formula  space group  system  method  remark  lowest optical phonon at the zone centre (negative if imaginary) [cm⁻¹]
tetragonal HfO2  -  -  PET-OMAD-S (machine-learned potential)  -  90.25
RuCoNi2Si8  R-3m  -  MACE-MPA-0 (machine-learned potential)  -  65.57
rock-salt HfN  -  under biaxial strain of -2.4% in the (001) plane  PET-OMat-S (machine-learned potential)  -  449.9
TiSiO4  Cmmm  -  MACE-MPA-0 (machine-learned potential)  -  174.6
BiAlPd2V4  Cm, no. 8  -  PET-OMat-S (machine-learned potential)  -  78.09
wurtzite InAs  P63mc  +2% uniaxial strain along [1-100], other dimensions held  DFT-PBE  -  40.09
Cu3N  Pm-3m, no. 221  -3.6% uniaxial strain parallel to [001]  PBEsol+U  -  89.55
TiWN  Pmn2_1, no. 31  -  PET-OMat-S (machine-learned potential)  -  122.5
AlNaSi  P4/nmm, no. 129  +0.75% uniaxial strain parallel to [001]  PET-MAD-S 1.6 (machine-learned potential)  -  128.5
SnC2SiO8  Immm, no. 71  -  MACE-MPA-0 (machine-learned potential)  doubtful: it relaxed to a cell whose proportions differ from the given one's by over 8%  -296.1
W2Ta  Fmmm, no. 69  under biaxial strain of +2.4% in the (001) plane  MACE-MPA-0 (machine-learned potential)  -  112.8
CdI2-type PtSe2  -  -  optB88-vdW  doubtful: it relaxed to a cell whose proportions differ from the given one's by over 8%  162.2